Computed values

Cu<sub>4</sub>AgAu<sub>3</sub> (110) surface in I4/mmm
functional: DFT (r2SCAN)
E<sub>surf</sub>: 1.3 J m⁻²

RbSnP (21-30) surface in P6<sub>3</sub>mc
functional: DFT (r2SCAN)
E<sub>surf</sub>: 0.5 J m⁻²

Al<sub>5</sub>GeP<sub>4</sub> (100) surface in I-4
functional: DFT (PBEsol)
E<sub>surf</sub>: 0.9 J m⁻²

Sr<sub>12</sub>Al<sub>14</sub>O<sub>32</sub>Te (130) surface in I-4
functional: DFT (r2SCAN)
E<sub>surf</sub>: 1.1 J m⁻²

ScTe<sub>3</sub> (102) surface in P2<sub>1</sub>/m
functional: r2SCAN+D4
remark: perhaps lowered by a distortion
E<sub>surf</sub>: 0.2 J m⁻²

CaP<sub>2</sub>O<sub>6</sub>N<sub>2</sub>H<sub>6</sub> (10-1) surface in P2<sub>1</sub>/c
functional: r2SCAN+rVV10
E<sub>surf</sub>: 0.8 J m⁻²

Mg<sub>13</sub>Al<sub>2</sub>O<sub>16</sub> (111) surface in C2/m
functional: DFT (r2SCAN)
remark: may be polar
E<sub>surf</sub>: 1.3 J m⁻²

Fe2NiAl3 in Pmmm, (013) surface
functional: DFT (r2SCAN)
E<sub>surf</sub>: 1.8 J m⁻²

NbO2 in P21/c, (100) surface
functional: DFT (r2SCAN)
E<sub>surf</sub>: 1.2 J m⁻²

Be<sub>2</sub>InSi<sub>2</sub>N<sub>5</sub> (10-2) surface in C2
functional: DFT (r2SCAN)
E<sub>surf</sub>: 2.2 J m⁻²

Zr6SiBr12 in R-3, (3-2-12) surface
functional: r2SCAN+rVV10
remark: perhaps lowered by a distortion
E<sub>surf</sub>: 0.3 J m⁻²

LaOs<sub>2</sub>B<sub>2</sub> (11-22) surface in P6<sub>2</sub>22
functional: r2SCAN+rVV10
E<sub>surf</sub>: 2.1 J m⁻²

Ta<sub>3</sub>Au (001) surface in P4/nmm
functional: DFT (r2SCAN)
E<sub>surf</sub>: 1.7 J m⁻²

PrIrH<sub>6</sub> (01-12) surface in R-3m
functional: DFT (r2SCAN)
E<sub>surf</sub>: 0.4 J m⁻²

Hf<sub>2</sub>AlN MAX phase (10-10) surface
functional: r2SCAN+rVV10
E<sub>surf</sub>: 2.0 J m⁻²

Li<sub>8</sub>Al (100) surface in I4/mmm
functional: DFT (r2SCAN)
E<sub>surf</sub>: 0.6 J m⁻²

Ag<sub>4</sub>AuRu<sub>3</sub>(SO<sub>4</sub>)<sub>8</sub> (11-1) surface in P-1
functional: DFT (r2SCAN)
E<sub>surf</sub>: 0.4 J m⁻²

CaNi<sub>4</sub>B<sub>4</sub> (130) surface in P4<sub>2</sub>/n, no spin
functional: DFT (r2SCAN)
E<sub>surf</sub>: 1.5 J m⁻²

TaNb<sub>2</sub>N<sub>3</sub> (20-21) surface in P-6m2
functional: DFT (r2SCAN)
E<sub>surf</sub>: 3.0 J m⁻²

ScIr2Al in Fm-3m, (100) surface
functional: DFT (r2SCAN)
E<sub>surf</sub>: 2.5 J m⁻²

Sr<sub>2</sub>Pt (101) surface in Pnma
functional: DFT (r2SCAN)
E<sub>surf</sub>: 0.4 J m⁻²

SrTaF<sub>7</sub> (110) surface in P2<sub>1</sub>/m
functional: DFT (r2SCAN)
E<sub>surf</sub>: 0.4 J m⁻²

TiWFe<sub>4</sub>BeSi (213) surface in I4<sub>1</sub>md, no spin
functional: DFT (r2SCAN)
remark: may be polar
E<sub>surf</sub>: 3.6 J m⁻²

Nb24As17S10 in Cm, (001) surface
functional: DFT (r2SCAN)
E<sub>surf</sub>: 1.2 J m⁻²